Computed values

[PET-OMat-S (machine-learned potential)] manganese nickel germanide Mn2NiGe (space group P4/mmm, tetragonal), neutral Mn-on-Ni antisite defect, vs. pure elements, 32 atoms/cell: defect formation energy = 0.2 eV
[r2SCAN meta-GGA] MoRh2 (space group Cmcm), neutral Rh vacancy (next to 4 Mo and 8 Rh), 36-atom cell: mean radial shift ⟨Δr⟩ of the defect's first neighbours (negative if inward) = -0.032 Å, largest host-atom relaxation distance = 0.067 Å
[MACE-MPA-0 (machine-learned potential)] intermetallic FePt4Ni4 (space group I4/mmm, tetragonal), neutral Ni vacancy, vs. pure elements, 27 atoms/cell: defect formation energy = 1.3 eV
[DFT-LDA] SnGe5Si2 (space group P3m1, trigonal), Ga substitutional on Si (site 4 of 4), 1/12 substitution (remark: doubtful: it includes the strain energy of another functional's geometry): substitutional energy = -0.3 eV
[AM05] scheelite-type BaMoO4 (space group I41/a), P substituting for Mo, 1 in 4 (remark: doubtful: it includes the strain energy of another functional's geometry): substitutional energy = 1.7 eV
[r2SCAN meta-GGA] sodium aluminum fluoride NaAlF4 (space group Cmcm, orthorhombic), (110) face, t_film = 7.1 Å: average nearest-neighbor distance ⟨d_NN⟩ = 1.840 Å, separation of the film's two opposite outermost atomic planes = 6.390 Å, minimum nearest-neighbour distance = 1.725 Å
[MS-B86bl] intermetallic TiAl (space group I41/amd, tetragonal), (001) face, t_film = 13.1 Å: vacuum work function = 4.0 eV
[HISS] SiC (space group R3m, rhombohedral), nanosheet, N = 3 layers (remark: doubtful): ionization potential = 5.2 eV; vs experiment: SiC (cubic, F-43m): ionisation energy 7 eV (photoemission threshold)
[PBEsol+DMFT] intermetallic Ag7Mn (space group P-1, triclinic): max. long-lived d moment (PM state) = 3.844 μB, largest unscreened (instantaneous) d-shell local moment = 3.911 μB
[PET-OMat-S (machine-learned potential)] platinum germanide Pt7Ge (space group Fm-3m, cubic), neutral Pt-on-Ge antisite defect, Ge-rich case, periodic cell with 32 atoms: defect formation energy = 1.8 eV
[r2SCAN meta-GGA] lithium tantalum oxide Li7TaO6 (space group R3, rhombohedral), Ge substitutional on Li (site 1 of 3), 1/14 substitution: net magnetic moment of the simulation cell (spin only) = 1 μB
[DFT (PBEsol)] inverse Heusler Fe2NiGa, (110) face, t_film = 4.0 Å: vacuum work function = 4.8 eV
[r2SCAN meta-GGA] vacancy-ordered double perovskite Rb2TeI6 (space group P4/mnc, tetragonal), neutral Rb vacancy, vs. pure elements, 36 atoms/cell: defect formation energy = 4.4 eV
[HSE06 hybrid DFT] chalcopyrite CuInSe2 (space group I-42d, tetragonal), Tl substitutional on In, 1/8 substitution: calculated widest gap in the density of states around E_F = 0.680 eV, calculated ε(lowest unoccupied) − ε(highest occupied) = 0.680 eV; vs experiment: undoped CuInSe2 (chalcopyrite, I-42d): band gap 1.04 eV (300 K)
[HSE06 hybrid DFT] Hg2Zn2Se3Te (space group P-4m2), Fe substituting for Zn, 1 in 8: calculated widest gap in the density of states around E_F = 0.588 eV, calculated ε(lowest unoccupied) − ε(highest occupied) = 0.588 eV, net magnetic moment of the simulation cell (spin only) = 4 μB, maximum atom-resolved spin moment = 3.616 μB
[optB88-vdW] SnGe5Si8 (space group R3m, rhombohedral), neutral native Ge interstitial, vs. pure elements, 42 atoms/cell (remark: doubtful: it includes the strain energy of another functional's geometry): defect formation energy = 3.0 eV
[r2SCAN meta-GGA] intermetallic SrZn3 (space group C2/m, monoclinic), Al substitutional on Zn (site 3 of 3), 1/27 substitution: density of states within about 0.4 eV of the Fermi energy = 0.446 states/eV per atom
[HSE06 hybrid DFT] intermetallic Nb5W4Mo (space group P4/mmm, tetragonal), (101) face, t_film = 6.3 Å (remark: doubtful: it includes the strain energy of another functional's geometry): surface formation energy = 3.5 J/m^2
[MACE-MPA-0 (machine-learned potential)] intermetallic RhNi2Pt2 (space group C2/m, monoclinic): bulk modulus B_0 = 229 GPa
[PET-OMat-S (machine-learned potential)] intermetallic TaNi2Al5 (space group I4/mmm, tetragonal): bulk modulus B_0 = 137 GPa
[DFT (PBEsol)] Mg2Cd3Te5 (space group R3m), (11-20) surface, 6.9 Å film: surface formation energy = 0.3 J/m^2
[DFT (PBEsol)] palladium germanide Pd5Ge (space group C2/m, monoclinic), (110) face, t_film = 8.9 Å: density of states within about 0.2 eV of the Fermi energy = 0.725 states/eV per atom
[DFT (PBEsol)] Sn3Bi6SbAs2 (space group C2/m, monoclinic) (remark: doubtful: the cell and its end members may not have kept one structure): formation energy referenced to the R-3m phases of SnBi2Sb and SnBi2As = 3.581 meV per atom
[MVS] Cu2ZnCdGa2S6 (space group P1, triclinic): calculated bandgap energy = 1.2 eV
[r²SCAN+D3(BJ)] 2H-ScCuO2 (space group P63/mmc), Sr substituting for Sc, 1 in 8: net magnetic moment of the simulation cell (spin only) = 1 μB, maximum atom-resolved spin moment = 0.124 μB
[TASK] sodium lanthanum selenide NaLaSe2 (space group R-3m, rhombohedral), (11-20) face, t_film = 13.0 Å: ionization potential = 4.7 eV
[r²SCAN+D3(BJ)] double perovskite La2ZnPtO6: V/N = 13 Å^3/atom
[HSE06 hybrid DFT] Rh6Al6SiGe2 (space group R-3, rhombohedral): calculated bandgap energy = 0.0 eV
[HISS] Ta5Rh4Pt (space group P4/mmm), (101) surface, 11.2 Å film (remark: doubtful: it includes the strain energy of another functional's geometry): surface formation energy = 2.9 J/m^2
[r2SCAN meta-GGA] sodium strontium cobalt oxide Na2SrCoO4 (space group I-4, tetragonal): V/N = 13 Å^3/atom
[r2SCAN meta-GGA] Ba3Pt7B2 (space group C2/m), neutral Pt vacancy (13-fold site), 36-atom cell (remark: doubtful: a label or description may not fit the structure that was computed): mean radial shift ⟨Δr⟩ of the defect's first neighbours (negative if inward) = 0.092 Å
[DFT (PBEsol)] barium strontium lead telluride BaSr7Pb2Te10 (space group Amm2, orthorhombic): formation energy referenced to the I4/mmm phases of Sr4PbTe5 and Ba4PbTe5 = 6.058 meV per atom